Simulation summary

1. tetragonal intermetallic VAu₃ in No. 139: DFT-LDA (remark: not the ground state) net moment 0.54 μB/atom
2. tetragonal intermetallic TaCo₂ in No. 139: GGA-PBEsol net moment 0.55 μB/atom
3. cubic Cr₂AuSe₄ (chromium gold selenide) in No. 227, up-up-down-down magnetic structure: r²SCAN net moment 0.00 μB/atom
4. orthorhombic Mn₃HgS₄ (manganese mercury sulfide) in No. 25, with the lattice vectors of Cd₃HgS₄: DFT-LDA net moment 1.87 μB/atom
5. cubic intermetallic CrIr₃ in No. 221, [110], [001] shear strain component = +2.25%: HSE net moment 0.38 μB/atom
6. cubic RbReF₆ (rubidium rhenium fluoride) in No. 225: SCAN+rVV10 net moment 0.25 μB/atom
7. orthorhombic intermetallic DyTi₂InGa₃ in No. 42: GGA-PBEsol (remark: doubtful: the cells may be in different spin or electronic states, so their differences needn't come from the stated change) net moment 0.66 μB/atom
8. rhombohedral HfTi₂Cr₂N₅ (hafnium titanium chromium nitride) in No. 160, +2.4% equibiaxial strain in (0001), other strain components zero: GGA-PBEsol net moment 0.50 μB/atom
9. tetragonal intermetallic Ti₆Fe₂Co₃Ir in No. 107: rev-vdW-DF2 net moment 0.25 μB/atom
10. NpN in Fm-3m: OFR2 net moment 1.39 μB/atom; vs observed: saturation moment per atom = 0.7 μB (NaCl type, extrapolated to 0 K)
11. orthorhombic intermetallic Co₂PtNi in No. 51, under 8 GPa pressure: r²SCAN net moment 1.20 μB/atom
12. CsCl-type NiMn: OFR2 net moment 2.23 μB/atom
13. Li2CoS2O8 in P21/c: PBE+U net moment 0.00 μB/atom
14. Ir4Fe in R-3m: GGA-PBEsol (remark: doubtful: two programs disagree under PBEsol) net moment 0.48 μB/atom
15. monoclinic PrCoC₂ (praseodymium cobalt carbide) in No. 9: HSE net moment 0.50 μB/atom
16. monoclinic intermetallic Mn₂Fe₂PtNi₃ in No. 12: GGA-PBEsol net moment 0.00 μB/atom
17. Pu2SOF2 in P-4m2, P-4m2 order with 33% unlike pairs: r²SCAN net moment 1.67 μB/atom
18. TiVS3Se in Pm: PBEsol+SOC net moment 0.16 μB/atom
19. tetragonal CrPt₅As (chromium platinum arsenide) in No. 123: OFR2 net moment 0.47 μB/atom
20. NdRu2AsP in I4mm, on the lattice of LaRu2AsP: WC net moment 0.71 μB/atom
21. Ca2Co2N3 in C2/m: MVS net moment 0.66 μB/atom
22. cubic Sr₂UNiO₆ (strontium uranium nickel oxide) in No. 225: HSE net moment 0.20 μB/atom
23. monoclinic intermetallic Fe₂Au₆Ni in No. 12: GGA-PBEsol net moment 0.76 μB/atom
24. trigonal Cs₂NaMnH₆ (cesium sodium manganese hydride) in No. 164: AM05 net moment 0.20 μB/atom